Calculated properties

| Compound | Space group | Functional | Result |
|---|---|---|---|
| Cr3Al4 | I4/mmm, no. 139 | r2SCAN meta-GGA | normalized volume derivative of the magnetic moment, (V/M)(dM/dV) 2.08; bulk modulus under hydrostatic loading 110 GPa |
| KCdGeBr5 | C2/c, no. 15 | HSE06 hybrid DFT | calculated lowest direct bandgap 3.12 eV; calculated energy gap including spin-orbit interaction 2.94 eV |
| Pt5TlP | P4/mmm, no. 123 | HSE06 hybrid DFT | calculated energy gap 0.00 eV |
| Pd8Al2Te | C2/m, no. 12 | r2SCAN meta-GGA | C11 130 GPa; C12 119 GPa; C13 117 GPa; C22 201 GPa; C23 148 GPa; C33 191 GPa |
| LaY2Pt9 | R-3m, no. 166 | r2SCAN meta-GGA | reflectance at a wavelength of 450 nm 60 %; reflectance at a wavelength of 550 nm 63 %; reflectance at a wavelength of 633 nm 63 %; reflectance at a wavelength of 650 nm 62 % |
| Ca2MgIr3Ge4 | P-4m2 | r2SCAN meta-GGA | real relative permittivity (n² − k²) at 633 nm -8.3; imaginary part of the dielectric function at 633 nm 9.4 |
| C16H14N2O4Pb | C2/c, no. 15 | r2SCAN+rVV10 | energy above the convex hull 151 meV per atom; atomisation energy per atom 5.15 eV/atom; crystal density 2.27 g/cm3; DFT+SOC formation energy -0.271 eV/atom |
| C12H30Cl2N2NiO6 | P-1 | r2SCAN+rVV10 | effective DOS N_v (T = 300 K) 5.5e+20 cm^-3; VB1–VB2 splitting in the spin channel of the VBM 0.75 eV; separation of the valence-band edges of the two spin channels 0.65 eV |
| NaAcP2S6 | P-1, no. 2 | HSE06 hybrid DFT | calculated energy gap 3.90 eV |
| Sr2MgIn | P4/mmm | r2SCAN meta-GGA | electric field gradient V_zz at Sr -2.33 ×10²¹ V/m²; η_Q(Sr) 0.50; magnitude of C_Q(Sr) 17.2 MHz; highest Sr NQR frequency 2.81 MHz; electric field gradient V_zz at Mg -0.73 ×10²¹ V/m²; η_Q(Mg) 0.00 |
| Sr2Pd4SnSb3 | P-4m2, no. 115 | r2SCAN meta-GGA | average volume of strontium atoms by Bader partitioning 19.5 Å³; average volume of palladium atoms by Bader partitioning 22.7 Å³; average volume of tin atoms by Bader partitioning 23.8 Å³; average volume of antimony atoms by Bader partitioning 26.4 Å³ |
| NbBr3F6 | P-1, no. 2 | r2SCAN+rVV10 | average Bader charge of Nb 3.15 e; average Bader charge of Br 0.28 e; average Bader charge of F -0.67 e |
| MnFeOTe | P21/m, no. 11 | r2SCAN meta-GGA | number of electrons in occupied 5s states per Te atom 1.8; E_F-referenced center of mass of the occupied Te 5s partial DOS -11.70 eV; number of electrons in occupied 5p states per Te atom 4.7; E_F-referenced center of mass of the occupied Te 5p partial DOS -3.09 eV |
| Sn2Sb2Te5 | P-3m1, no. 164 | r2SCAN+rVV10 | slope of E_g versus pressure -146 meV/GPa; calculated bandgap volume deformation potential α_V 4.99 eV; calculated V(∂E_g^dir/∂V) 4.49 eV; bulk modulus under hydrostatic loading 34.2 GPa |
| TiPtCu4 | F-43m, no. 216 | r2SCAN meta-GGA | shear modulus μ 76.4 GPa; Young's modulus 202 GPa; Poisson's ratio σ 0.32; crystal density 10.9 g/cm3; bulk modulus under hydrostatic loading 189 GPa; elastic anisotropy (universal index) 0.02 |
| BaNiScSe3 | P-1, no. 2 | r2SCAN+rVV10 | VB1–VB2 splitting in the spin channel of the VBM 0.19 eV |
| In2Sn4Bi | Cmmm, no. 65 | r2SCAN meta-GGA | reflectance at a wavelength of 450 nm 85 %; reflectance at a wavelength of 550 nm 83 %; reflectance at a wavelength of 633 nm 85 %; reflectance at a wavelength of 650 nm 85 % |
| Li2SrNpCl8 | P2/m, no. 10 | r2SCAN+U | magnitude of C_Q(Sr) 43.0 MHz; highest Sr NQR frequency 6.63 MHz |
| ordered InSe0.5S0.5 | R3m, no. 160 | r2SCAN+rVV10 | m_e* 0.29 m₀ |
| CeGdO2S | P3m1, no. 156 | r2SCAN meta-GGA | formation energy per atom -3.39 eV/atom |
| Cs3HgMn2Cl9 | R-3m, no. 166 | r2SCAN+U+rVV10 | formation energy per atom -1.79 eV/atom |
| CdInVCl6 | C2 | r2SCAN+U+rVV10 shifted to the HSE06 gap | n_∞ 2.04; high-frequency dielectric constant ε_∞ 4.16; RI at 589 nm 1.64; Δn (long-wavelength limit) 0.157; refractive-index anisotropy at 589 nm 0.760; energy at which direct absorption first reaches 1 per micrometre 1.69 eV |
| Li3CeS3 | R-3 | r2SCAN meta-GGA | spontaneous magnetization 0.080 T |
| V4BC2 | Cmcm, no. 63 | r2SCAN meta-GGA | B_0 274 GPa |
| AuGaSn | F-43m | r2SCAN meta-GGA | d_NN(Au–Ga) 2.78 Å; d_NN(Au–Sn) 2.78 Å |
| NdRu4B4 | I41/acd, no. 142 | r2SCAN meta-GGA | average volume of neodymium atoms by Bader partitioning 16.1 Å³; average volume of ruthenium atoms by Bader partitioning 14.6 Å³; average volume of boron atoms by Bader partitioning 8.0 Å³ |
| CsRb2HgF6 | P21/c, no. 14 | r2SCAN shifted to the HSE06 gap | n_∞ 1.60; high-frequency dielectric constant ε_∞ 2.56; RI at 589 nm 1.71; Δn (long-wavelength limit) 0.067; refractive-index anisotropy at 589 nm 0.105; energy at which direct absorption first reaches 1 per micrometre 1.61 eV |
| Cs2TaI4Br2 | C2/m, no. 12 | r2SCAN+rVV10 | largest spin magnetic moment in an atom-centered sphere 0.58 μ_B |
| Fe3NiRh6 | P21/m | r2SCAN meta-GGA | number of electrons in occupied 3d states per Fe atom 6.4; E_F-referenced center of mass of the occupied Fe 3d partial DOS -3.56 eV; number of electrons in occupied 3d states per Ni atom 8.7; E_F-referenced center of mass of the occupied Ni 3d partial DOS -2.08 eV; number of electrons in occupied 4d states per Rh atom 8.3; E_F-referenced center of mass of the occupied Rh 4d partial DOS -2.91 eV |
| TlYSe2 | R-3m, no. 166 | r2SCAN+rVV10 | bulk modulus under hydrostatic loading 45.9 GPa |
| BaLaSe2 | R-3m | r2SCAN+rVV10 | electric field gradient V_zz at Ba -3.57 ×10²¹ V/m²; η_Q(Ba) 0.00; magnitude of C_Q(Ba) 20.4 MHz; highest Ba NQR frequency 10.2 MHz; electric field gradient V_zz at La 1.69 ×10²¹ V/m²; η_Q(La) 0.00 |
| SmP3O9 | C2221, no. 20 | r2SCAN shifted to the HSE06 gap | refractive index n along [100] at λ = 589 nm 1.64; real part of the refractive index for E ∥ b at 589 nm 1.64; index of refraction for c-polarized light (589 nm) 1.61 |